We ran DFT-PBEsol on Zn2SiF8 (C2/m) and found that its G_H is 29.45 GPa, its VRH-averaged elastic modulus E is 78.29 GPa, its ν_VRH is 0.329, its polycrystalline longitudinal elastic wave velocity v_l is 5.188 km/s and its polycrystalline transverse sound velocity is 2.619 km/s.
When Zr12Ag2ZnGa (Fm-3) is calculated with PET-MAD-S 1.6 (machine-learned potential), the G_H is 36.42 GPa, the VRH-averaged elastic modulus E is 96.63 GPa, the ω_max(Γ) of the simulation cell is 198.2 cm⁻¹, the energy relative to the composition-weighted average of Zr6AgGa and Zr6AgZn in their Pm-3 forms is 0.701 meV/atom, the ν_VRH is 0.327 and the polycrystalline longitudinal elastic wave velocity v_l is 4.457 km/s.
We ran PET-OMat-S (machine-learned potential) on Ta5Nb3Co (Imm2) and found that its G_H is 42.03 GPa, its VRH-averaged elastic modulus E is 117.3 GPa, its ω_max(Γ) of the simulation cell is 209.7 cm⁻¹, its energy relative to the composition-weighted average of Ta8Co and Nb8Co in their I4/mmm forms is 1.214 meV/atom, its ν_VRH is 0.395 and its polycrystalline longitudinal elastic wave velocity v_l is 4.292 km/s.
When Fe3PtNi4 (Cmmm) is calculated with MACE-MPA-0 (machine-learned potential), the G_H is 82.75 GPa, the VRH-averaged elastic modulus E is 217.7 GPa, the ω_max(Γ) of the simulation cell is 246.7 cm⁻¹, the ν_VRH is 0.315, the polycrystalline longitudinal elastic wave velocity v_l is 5.445 km/s and the polycrystalline transverse sound velocity is 2.828 km/s.
When PdPt3Se8 (R-3) is calculated with DFT (r2SCAN) (remark: doubtful: differences from other cells or methods may come from unequal k-meshes, smearings or other settings), the G_H is 29.48 GPa, the VRH-averaged elastic modulus E is 81.27 GPa, the elastic modulus C11 is 151.6 GPa, the elastic modulus C12 is 98.98 GPa, the elastic modulus C13 is 88.17 GPa and the elastic modulus C33 is 149.5 GPa.
We ran PET-OMAD-S (machine-learned potential) on Au2AgIn (I-4m2) and found that its G_H is 20.86 GPa, its VRH-averaged elastic modulus E is 58.95 GPa, its elastic modulus C11 is 137.8 GPa, its elastic modulus C12 is 102.9 GPa, its elastic modulus C13 is 99.27 GPa and its elastic modulus C33 is 140.6 GPa.
When ordered Mg0.2Hg0.8S0.2Te0.4Se0.4 (Pm) is calculated with PET-MAD-S 1.6 (machine-learned potential), the G_H is 12.84 GPa, the VRH-averaged elastic modulus E is 35.02 GPa, the ω_max(Γ) of the simulation cell is 289.1 cm⁻¹, the energy relative to the composition-weighted average of MgHg4SSe4 and MgHg4STe4 in their R3m forms is 6.753 meV/atom, the ν_VRH is 0.364 and the polycrystalline longitudinal elastic wave velocity v_l is 2.952 km/s.
We ran PET-OMat-S (machine-learned potential) on NiCo3Al2 (P4/mmm) and found that its G_H is 83.75 GPa, its VRH-averaged elastic modulus E is 216.5 GPa, its elastic modulus C11 is 221.0 GPa, its elastic modulus C12 is 153.1 GPa, its elastic modulus C13 is 147.2 GPa and its elastic modulus C33 is 230.2 GPa.
When ordered TiAgCuAl0.25Ga0.75 (P-43m) is calculated with PET-OMAD-S (machine-learned potential), the G_H is 20.86 GPa, the VRH-averaged elastic modulus E is 59.29 GPa, the ω_max(Γ) of the simulation cell is 286.5 cm⁻¹, the energy relative to the composition-weighted average of TiAgCuAl and TiAgCuGa in their F-43m forms is 0.021 meV/atom and the ν_VRH is 0.421.
We ran SevenNet-l3i5 (machine-learned potential) on Zr2AgAl2 (P4/mbm) (remark: doubtful: it relaxed to a cell whose proportions differ from the given one's by over 8%) and found that its G_H is 41.63 GPa, its VRH-averaged elastic modulus E is 108.7 GPa, its elastic modulus C11 is 136.2 GPa, its elastic modulus C12 is 69.06 GPa, its elastic modulus C13 is 77.42 GPa and its elastic modulus C33 is 120.2 GPa.
We ran MACE-MPA-0 (machine-learned potential) on Ti3Pd4In2 (P-3m1) and found that its G_H is 28.85 GPa, its VRH-averaged elastic modulus E is 80.26 GPa, its elastic modulus C11 is 199.4 GPa, its elastic modulus C12 is 95.24 GPa, its elastic modulus C13 is 77.03 GPa and its elastic modulus C33 is 207.8 GPa.
We ran PET-OMAD-S+D3(BJ) (machine-learned potential) on NaLi2Ca6N3Te3 (C2/m) and found that its G_H is 49.67 GPa, its VRH-averaged elastic modulus E is 117.3 GPa, its ω_max(Γ) of the simulation cell is 502.1 cm⁻¹, its energy relative to the composition-weighted average of LiCa2NTe and NaCa2NTe in their P4/mmm forms is -0.943 meV/atom, its ν_VRH is 0.181 and its polycrystalline longitudinal elastic wave velocity v_l is 5.624 km/s.